At the r²SCAN with HSE06 band edges level, the point defect Ca_Zr in orthorhombic perovskite calcium zirconium sulfide (remark: further charges may be stable) shows a number of unpaired electrons (q = 0) of 0.00, a number of unpaired electrons (q = -1) of 1 and a number of unpaired electrons (q = -2) of 0.00.

According to r²SCAN with HSE06 band edges, the point defect Scᵢ in delafossite AgScO₂ (space group No. 166) has a number of unpaired electrons (q = +3) of 0.00, a number of unpaired electrons (q = +2) of 1, a number of unpaired electrons (q = +1) of 0.00, a number of unpaired electrons (q = 0) of 1, a number of unpaired electrons (q = -1) of 0.00 and a number of unpaired electrons (q = -2) of 1.

At the r²SCAN with HSE06 band edges level, the point defect Al_Ge in calcium metagermanate perovskite (space group No. 62) shows a number of unpaired electrons (q = +1) of 0.00, a number of unpaired electrons (q = 0) of 1 and a number of unpaired electrons (q = -1) of 0.00.

According to r²SCAN with HSE06 band edges, interstitial Si in Ca5Si2N6 (space group C2/m) has a number of unpaired electrons (q = +4) of 0.00, a number of unpaired electrons (q = +2) of 0.00, a number of unpaired electrons (q = +1) of 1, a number of unpaired electrons (q = -1) of 1 and a number of unpaired electrons (q = -2) of 0.00.

At the r²SCAN with HSE06 band edges level, the point defect As_Si in BaSi(PO₄)₂ (space group No. 12) shows a number of unpaired electrons (q = +1) of 0.00, a number of unpaired electrons (q = 0) of 1, a number of unpaired electrons (q = -1) of 0.00, a number of unpaired electrons (q = -2) of 1 and a number of unpaired electrons (q = -3) of 0.00.

At the r²SCAN with HSE06 band edges level, the point defect Va_Si in Al₄SiO₈ (space group No. 12) (remark: further charges may be stable) shows a number of unpaired electrons (q = +1) of 1, a number of unpaired electrons (q = 0) of 2, a number of unpaired electrons (q = -1) of 3, a number of unpaired electrons (q = -2) of 2, a number of unpaired electrons (q = -3) of 1 and a number of unpaired electrons (q = -4) of 0.00.

At the r²SCAN with HSE06 band edges level, Mg on Ni's site in La2MgNiO6 (space group R-3) (remark: further charges may be stable) shows a number of unpaired electrons (q = 0) of 0.00, a number of unpaired electrons (q = -1) of 1 and a number of unpaired electrons (q = -2) of 0.00.

At the r²SCAN with HSE06 band edges level, the point defect Va_Ge in Cu₂CdGeSe₂S₂ (space group No. 42) shows a number of unpaired electrons (q = +2) of 0.00, a number of unpaired electrons (q = +1) of 1, a number of unpaired electrons (q = 0) of 0.00, a number of unpaired electrons (q = -1) of 1 and a number of unpaired electrons (q = -3) of 1.

At the r²SCAN with HSE06 band edges level, Ag vacancy in Ag6W3O8(TeO3)4 (space group C2/c) (site 8f at 0.18 0.18 0.98) (remark: further charges may be stable) shows a number of unpaired electrons (q = 0) of 1 and a number of unpaired electrons (q = -1) of 0.00.

According to r²SCAN with HSE06 band edges, the point defect N_Al in rocksalt aluminum nitride has a number of unpaired electrons (q = +2) of 0.00, a number of unpaired electrons (q = +1) of 1, a number of unpaired electrons (q = 0) of 0.00, a number of unpaired electrons (q = -2) of 0.00, a number of unpaired electrons (q = -3) of 1 and a number of unpaired electrons (q = -4) of 0.00.

According to r²SCAN with HSE06 band edges, the point defect Va_H in Li₂(OH)I (space group No. 62) has a number of unpaired electrons (q = +1) of 0.00, a number of unpaired electrons (q = 0) of 1 and a number of unpaired electrons (q = -1) of 0.00.

According to r²SCAN+rVV10 with HSE06 band edges, H vacancy in C16H17N3O4 (space group P-1) (site 2i at 0.19 0.44 0.7) (remark: further charges may be stable) has a number of unpaired electrons (q = +1) of 0.00, a number of unpaired electrons (q = 0) of 1 and a number of unpaired electrons (q = -1) of 0.00.

At the r²SCAN with HSE06 band edges level, the point defect Va_Ba in BaPd(SO₄)₂ (space group No. 12) (remark: further charges may be stable) shows a number of unpaired electrons (q = -1) of 1 and a number of unpaired electrons (q = -2) of 0.00.

According to r²SCAN with HSE06 band edges, the point defect N_Zn in β-NaFeO2-type zinc germanium nitride has a number of unpaired electrons (q = +3) of 0.00, a number of unpaired electrons (q = +2) of 1, a number of unpaired electrons (q = +1) of 0.00, a number of unpaired electrons (q = 0) of 1, a number of unpaired electrons (q = -1) of 0.00 and a number of unpaired electrons (q = -2) of 1.

According to r²SCAN with HSE06 band edges, the point defect Co_Mg in Mg₂SeS (space group No. 166) has a number of unpaired electrons (q = +1) of 0.00, a number of unpaired electrons (q = 0) of 3 and a number of unpaired electrons (q = -1) of 2.

At the r²SCAN with HSE06 band edges level, the point defect La_Sr in BaSr₂F₆ (space group No. 139) (remark: further charges may be stable) shows a number of unpaired electrons (q = +1) of 0.00 and a number of unpaired electrons (q = 0) of 1.

According to r²SCAN with HSE06 band edges, the point defect Mg_Ga in ScGa₃N₄ (space group No. 8) (2a (0.24, 0, 0.9)) has a number of unpaired electrons (q = +2) of 1, a number of unpaired electrons (q = +1) of 0.00, a number of unpaired electrons (q = 0) of 1 and a number of unpaired electrons (q = -1) of 0.00.

At the r²SCAN with HSE06 band edges level, Si vacancy in Li4Ca2MgSi2N6 (space group C2/m) shows a number of unpaired electrons (q = +2) of 0.00, a number of unpaired electrons (q = +1) of 1, a number of unpaired electrons (q = 0) of 0.00, a number of unpaired electrons (q = -3) of 1 and a number of unpaired electrons (q = -4) of 0.00.

According to r²SCAN with HSE06 band edges, the point defect Va_Zn in Zn₂WO₄ (space group No. 15) has a number of unpaired electrons (q = 0) of 0.00, a number of unpaired electrons (q = -1) of 1 and a number of unpaired electrons (q = -2) of 0.00.

According to r²SCAN+rVV10 with HSE06 band edges, Fe on Ti's site in alpha-TiNBr (space group Pmmn) (remark: further charges may be stable) has a number of unpaired electrons (q = 0) of 4 and a number of unpaired electrons (q = -1) of 5.

At the r²SCAN with HSE06 band edges level, O vacancy in La2MgTiO6 (space group P21/c) (site 4e at 0.33 0.22 0.04) (remark: further charges may be stable) shows a number of unpaired electrons (q = +2) of 0.00, a number of unpaired electrons (q = +1) of 1 and a number of unpaired electrons (q = 0) of 0.00.

According to r²SCAN with HSE06 band edges, the point defect Va_Ge in Mg₂Ge₃O₈ (space group No. 12) (2a (0, 0, 0)) has a number of unpaired electrons (q = -3) of 1 and a number of unpaired electrons (q = -4) of 0.00.

At the r²SCAN with HSE06 band edges level, the point defect Va_Mg in Mg₂Pt₃O₈ (space group No. 12) (remark: further charges may be stable) shows a number of unpaired electrons (q = -1) of 1 and a number of unpaired electrons (q = -2) of 0.00.

According to r²SCAN with HSE06 band edges, the point defect Oᵢ in K₂Zn(H₂P₂O₇)₂·2H₂O (space group No. 2) has a number of unpaired electrons (q = +2) of 0.00, a number of unpaired electrons (q = +1) of 1, a number of unpaired electrons (q = 0) of 0.00, a number of unpaired electrons (q = -1) of 1 and a number of unpaired electrons (q = -2) of 0.00.